Q: What does optB88-vdW//rev-vdW-DF2 give for cleavage of hydrogen from surface-bound H2O, with OH and H both staying adsorbed, on Al3Ta(110) terminated by aluminum (remark: not checked against measurements)?
A: The reaction energy for separately adsorbed reactants and products is -0.95 eV.

Task: estimate the optB88-vdW//r2SCAN+rVV10 result for the reaction [C6H15O3Si]* + Ru(PhEt)(Et-chd) → [C6H15O3Si]Ru(PhEt)* + Et-chd (Ru(PhEt)(Et-chd) = (1-ethyl-1,4-cyclohexadiene)(ethylbenzene)ruthenium) at a full inhibitor layer of trimethoxy(propyl)silane (bound by Si(nPr)(OMe)3 → SiC6H15O3* + ½ H2; 1.9 per nm²), less one molecule per cell, on bare Ru(0001) (1.57 nm² cell) (remark: not checked against measurements).
Answer: overall reaction energy, separated reactants to separated products 2.10 eV

Q: What does r2SCAN+rVV10//rev-vdW-DF2 give for decomposition of surface-bound CHNH to CH* and NH* on Ru/Si-terminated CsCl-type RuSi (110) (remark: not checked against measurements)?
A: The reaction energy for separately adsorbed reactants and products is -0.26 eV.

Q: What does optB88-vdW//rev-vdW-DF2 give for WBr* + * → W* + Br* on W(110), with * a surface site (remark: this method puts whole depositions too far uphill)?
A: The reaction energy for separately adsorbed reactants and products is -0.12 eV.

Task: estimate the r2SCAN+rVV10//rev-vdW-DF2 result for the reaction CH3OH* + Cl* → CH3O* + HCl* on Ir(111) (remark: not checked against measurements).
Answer: reaction energy for separately adsorbed reactants and products 1.45 eV

Task: estimate the RPBE//rev-vdW-DF2 result for the elementary step NH3* → NH2* + H* at the N/Ti-terminated (100) surface of TiN (remark: not checked against measurements).
Answer: reaction energy for separately adsorbed reactants and products 0.67 eV

Task: estimate the r2SCAN on r2SCAN+rVV10 geometries result for the reaction Si-O + H2O → Si-OH + H-O of one molecule with one Si-O bond in SiO2 (amorphous) (at one 1.62 Å bond picked as typical, with the attacked Si bonded to 4 O, and the leaving O to 2 Si at an angle of 128° to the bond) (remark: the same calculation in r2SCAN+rVV10 missed its lab check on reaction energies; a learned potential made the glass).
Answer: reaction energy ΔE referenced to the isolated molecule and the bare glass, negative if favorable 0.75 eV

Task: estimate the optB88-vdW//rev-vdW-DF2 result for the reaction Rh(EtCp)* → Rh* + (EtCp)* on Rh(211) (remark: this method puts whole depositions too far uphill).
Answer: reaction energy for separately adsorbed reactants and products 0.11 eV

Task: estimate the RPBE//rev-vdW-DF2 result for the reaction AlH(EtCp)* → AlH* + (EtCp)* on Al/Ir-terminated IrAl(110) (remark: this method puts whole depositions too far uphill).
Answer: reaction energy for separately adsorbed reactants and products -0.13 eV

Task: estimate the r2SCAN+rVV10 result for the reaction O-H* + MoO2Cl2 → O-MoOCl2(OH)* on a-TiO2 slab with 4.1 surface OH per nm² (1.46 nm² cell) (remark: not checked against measurements; one patch of a glass that a learned potential made).
Answer: E(adsorbed products) − E(separated reactants) -1.22 eV

Q: What does optB88-vdW//rev-vdW-DF2 give for the reaction Hf(NH)* → Hf* + NH* on Hf/N-terminated HfN(100) (remark: this method puts whole depositions too far uphill; the program warned about an electronic state)?
A: The reaction energy for separately adsorbed reactants and products is 2.03 eV.

Q: What does r2SCAN+rVV10//rev-vdW-DF2 give for CH3CH2CH3* -> CH3CH2CH2* + H* on IrSi(011) with Si termination, in the b < a < c setting (remark: not checked against measurements)?
A: The reaction energy for separately adsorbed reactants and products is -0.68 eV.

Q: What does rev-vdW-DF2 give for *MoO2F2 → *MoO2F + *F over Mo(111) (remark: this method puts whole depositions too far uphill)?
A: The reaction energy for separately adsorbed reactants and products is -0.37 eV.

Task: estimate the r2SCAN+rVV10//rev-vdW-DF2 result for the elementary step CH2NH2* + * → CHNH2* + H* on tetragonal WSi2(112) with Si termination (remark: not checked against measurements; the surface itself rearranges).
Answer: reaction energy for separately adsorbed reactants and products 0.21 eV

Task: estimate the RPBE//r2SCAN+rVV10 result for the reaction BCl* → B* + Cl* (decomposition of an adsorbed fragment; the group's Cl moves to a surface Si atom that is bonded to its site) bridging neighbouring atoms of two dimers in one row (Si and Si) on otherwise bare Si(001)-(2×1) (2.36 nm² cell) (remark: not checked against measurements; a state with two lone dangling bonds may have a lower, spin-polarized form; the surface rearranged as it relaxed).
Answer: ΔE_rxn -0.06 eV

Task: estimate the r2SCAN+rVV10//rev-vdW-DF2 result for CH2CHCC* -> CHCHCC* + H* on PtSi(011) with Si termination, in the b < a < c setting (remark: not checked against measurements; the surface itself rearranges).
Answer: reaction energy for separately adsorbed reactants and products -0.39 eV

Task: estimate the RPBE//r2SCAN+rVV10 result for the reaction SiCl2(g) → SiCl2* (addition to dangling bonds; the Si atom bridges the two sites) at neighbouring atoms of two dimers in one row (bare Ge and bare Ge) on unpassivated, adsorbate-free Ge(001) surface, 2×1 (2.56 nm² cell) (remark: not checked against measurements).
Answer: E(product) − E(separated reactants) -1.27 eV

Task: estimate the r2SCAN+rVV10 result for the reaction B-O + H2 → B-H + H-O of one molecule with one B-O bond in BPSG (Si28B6P4O75 model, Si:B:P = 14:3:2) (lowest found in a search over such bonds) (remark: this method missed its lab check on reaction energies; the glass is a bond-switching model).
Answer: reaction energy ΔE referenced to the isolated molecule and the bare glass, negative if favorable 0.38 eV

Q: What does r2SCAN+rVV10//rev-vdW-DF2 give for *CCO → *C2 + *O over Co(0001) (remark: not checked against measurements)?
A: The reaction energy for separately adsorbed reactants and products is -0.10 eV.

Q: What does ωB97M-V//r2SCAN+rVV10 give for the reaction OH* + MeSH → SMe* + H2O (MeSH = methanethiol) on amorphous HfO2 with 6.7 OH per nm² (1.19 nm² cell) (remark: not checked against measurements; one patch of a glass that a learned potential made; the product isn't quite the equation's)?
A: The E(adsorbed products) − E(separated reactants) is -0.37 eV and the overall reaction energy, separated reactants to separated products is 0.12 eV.

Task: estimate the HSE06-D3(BJ)//r2SCAN+rVV10 result for the reaction O-H* + MoOCl4 → O-MoOCl3* + HCl at a full inhibitor layer of bis(dimethylamino)dimethylsilane (bound by SiMe2(NMe2)2 + H* → SiC4H12N* + C2H7N; 1.8 per nm²), less one molecule per cell, on a-Al2O3 slab with 7.2 surface OH per nm² (1.11 nm² cell) (remark: not checked against measurements; one patch of a glass that a learned potential made; other bonds change too; the slab has a lower form).
Answer: E(adsorbed products) − E(separated reactants) -1.93 eV and overall reaction energy, separated reactants to separated products -1.57 eV

Q: What does rev-vdW-DF2 give for the elementary step Mo(HCl)(NH)Cl* → Mo(NH)Cl* + HCl* on the Mo/N termination of β-Mo2N(001) (remark: this method puts whole depositions too far uphill)?
A: The reaction energy for separately adsorbed reactants and products is -0.08 eV.

Task: estimate the ωB97M-V//r2SCAN+rVV10 with a CCSD(T) cluster correction result for the reaction C2H5* → H* + C2H4(g) (β-hydride elimination; the group's β H atom goes to the Si atom that bore the alkyl) at two neighbouring top atoms (Si-C2H5 and Si-H) on otherwise H-covered (0001) surface of 4H-SiC (0.98 nm² cell) (remark: not checked against measurements).
Answer: energy of reaction to the separated products 1.40 eV, reaction energy, final state = products on the surface before desorption 1.23 eV and desorption energy of the gaseous product 0.17 eV

Task: estimate the r2SCAN on r2SCAN+rVV10 geometries result for the reaction Si-CH3 + NH3 → Si-NH2 + CH4 of one molecule with one Si-CH3 bond in organosilicate glass (SiCOH) with one methyl group to three Si (modelled as Si30C10O55H30) (at one 1.83 Å bond picked as typical, with the attacked Si bonded to 3 O and 1 C, and the leaving C to 3 H and 1 Si at angles of 109°, 111° and 112° to the bond) (remark: the same calculation in r2SCAN+rVV10 missed its lab check on reaction energies; the glass is a bond-switching model).
Answer: ΔE_r (free gas + empty glass → reacted glass + free gaseous byproduct, < 0 if favorable) -0.71 eV

Task: estimate the r2SCAN+rVV10//rev-vdW-DF2 result for the splitting of surface-bound Ta(NH)Cl4 into surface-bound TaCl4 and NH on the nitrogen-terminated (10-11) face of the epsilon phase of TaN (remark: this method puts whole depositions too far uphill; a bond is so stretched that an adsorbate may be little more than its pieces).
Answer: reaction energy for separately adsorbed reactants and products -0.65 eV

Q: What does RPBE//rev-vdW-DF2 give for the reaction SiH2Cl2* → SiHCl2* + H* on Si/Ti-terminated C54-TiSi2(131) (axes a < b < c) (remark: not checked against measurements)?
A: The reaction energy for separately adsorbed reactants and products is -0.40 eV.

Q: What does RPBE//rev-vdW-DF2 give for the reaction TiCpCl3* + H* → TiCl3* + CpH* on Al-terminated Al3Ti(110) (remark: this method puts whole depositions too far uphill)?
A: The reaction energy for separately adsorbed reactants and products is 0.13 eV.

Task: estimate the optB88-vdW//rev-vdW-DF2 result for the reaction HCl* + O* → OH* + Cl* on Al/Rh-terminated RhAl(110) (remark: not checked against measurements).
Answer: reaction energy for separately adsorbed reactants and products -1.05 eV

Task: estimate the rev-vdW-DF2 result for the surface reaction SiHI(a) → SiI(a) + H(a) on the Si termination of TiSi(210) (unit cell axes b < c < a) (remark: not checked against measurements).
Answer: reaction energy for separately adsorbed reactants and products 0.26 eV

Task: estimate the rev-vdW-DF2 result for the reaction Ni(CH3N(CH3)CH2CHN(CH3)CH3)* → Ni* + CH3N(CH3)CH2CHN(CH3)CH3* on Si-terminated NiSi2(111) (remark: this method puts whole depositions too far uphill).
Answer: reaction energy for separately adsorbed reactants and products 0.25 eV

Task: estimate the RPBE//rev-vdW-DF2 result for the reaction SiH3F* → SiH3* + F* on Mo/Si-terminated tetragonal MoSi2(110) (remark: not checked against measurements).
Answer: reaction energy for separately adsorbed reactants and products 0.34 eV

Task: estimate the PBE0-D3(BJ) on r2SCAN+rVV10 geometries result for the reaction B-C + H2O → B-OH + H-C of one molecule with one B-C bond in amorphous SiBCN with 8% H (modelled as Si28B24N54C8H10) (at one 1.64 Å bond picked for a low transition state and for a low product, with the attacked B bonded to 1 N and 2 C, and the leaving C to 2 B and 2 Si at angles of 91°, 117° and 121° to the bond) (remark: the same calculation in r2SCAN+rVV10 missed its lab check on reaction energies; the glass is a bond-switching model; this glass's gap and easiest reactions may be those of defects; the molecule splits at another bond first).
Answer: reaction energy ΔE referenced to the isolated molecule and the bare glass, negative if favorable -2.49 eV